First-principles data

calcium-doped Hf₀.₅Zr₀.₅O₂ in the polar Pca2_1 phase, Ca on 6.25% of cation sites with compensating V_O on 3.12% of O sites ((001) film at 0% biaxial strain, one quasi-random Hf15Zr15Ca2O62 cell, uniform polarization reversal with the polar and spacer layers swapping roles) was studied in r2SCAN+rVV10, where its cell volume per cation at the saddle point equals 33.83 Å3 and its calculated band-gap energy (at the transition state) equals 4.19 eV.